Compound; Space group; Theory; Bulk modulus [GPa]
tetragonal LiGe; I4₁/a; r2SCAN; 45
Sr3In4Ga2; C2/m; r2SCAN; 39
cubic Sc₂PdZn; Fm-3m; r2SCAN; 101
D019 MoCo₃; -; r2SCAN; 231
monoclinic NiPt₅; C2/m; r2SCAN; 248
trigonal K₂LiCoH₆; P-3m1; r2SCAN; 20
rhombohedral YScPTe; R3m; r2SCAN; 80
triclinic Ag₂S₂O₇ (silver pyrosulfate); P-1; r2SCAN; 42
cubic AgGa₇; Fm-3m; r2SCAN; 65
cubic Y₂Rh₆B; Fm-3m; r2SCAN; 189
cubic ScCoBi; F-43m; r2SCAN; 84
tetragonal HfTiAgAu; P4mm; r2SCAN; 133